At the DFT (PBEsol) level, ZnTa2N4 (Fd-3m, cubic) shows a mean atomic volume of 11.7 Å³ per atom. At the DFT (r2SCAN) level, Mg3Ir2RhSi3 (P-62m, hexagonal) shows a theoretical density of 8.094 g/cc, an average nearest-neighbor distance ⟨d_NN⟩ of 2.562 angstrom, a lattice parameter a of 7.021 angstrom, a c-axis lattice parameter of 3.098 angstrom and an average Si-site bond length (12 nearest neighbors) of 2.780 angstrom.